| Crystal | Case | Theory | Remark | Result |
|---|---|---|---|---|
| α-cristobalite SiO2(101) with 4.9 Q3 silanols (single Si-OH) per nm² | reaction O-H* + VO(OiPr)3 → O-VO(OiPr)2* + iPrOH (first ligand exchange), 1.63 nm² cell | RPBE//r2SCAN+rVV10 | r2SCAN+rVV10 missed its lab check on barriers | surface reaction barrier from the adsorbed reactant, E_act 0.55 eV; transition-state energy relative to the separated reactants 0.88 eV; activation energy of the reverse reaction starting from the adsorbed products 0.09 eV; effective energy barrier including the desorption step (largest climb from any state to any later state) 0.88 eV |
| Si0.5Ge0.5(100)-(2×1), with one H on each dimer atom | reaction Si-H* + Si2H6 → Si-SiH2(SiH3)* + H2, 1.22 nm² cell | HSE06-D3(BJ)//r2SCAN+rVV10 | r2SCAN+rVV10 missed its lab check on barriers; one random arrangement of the alloy; other bonds change too | E_TS − E_IS, with the adsorbed state as initial state (IS) 2.16 eV; transition-state energy relative to the separated reactants 1.62 eV |
| Si(100)-(2×1), with one Br on each dimer atom | etch step (*Si)SiBr3 → *SiBr + SiBr2(g) (SiBr2 leaving; once the site has reacted with 2 HBr), 1.18 nm² cell | HSE06-D3(BJ)//r2SCAN+rVV10 with a CCSD(T) cluster correction | r2SCAN+rVV10 missed its lab check on barriers; includes the strain of a crowded layer | energy barrier 1.46 eV; E_a,rev (from the adsorbed products) 1.29 eV |
| amorphous HfO2 with 6.7 OH per 100 Å² of surface | reaction [C4H9S]* + Hf(OtBu)4 → OtBu* + [C4H9S]Hf(OtBu)3 (Hf(OtBu)4 = tetrakis(tert-butoxo)hafnium) at a full inhibitor layer of butanethiol (bound by BuSH + OH* → C4H9S* + H2O; 3.3 per nm²), 1.19 nm² cell | ωB97M-V//r2SCAN+rVV10 | not checked against measurements; crowded by its periodic images; from a constrained structure, not a true saddle; one patch of a glass that a learned potential made | E_TS − E_IS, with the adsorbed state as initial state (IS) 1.64 eV |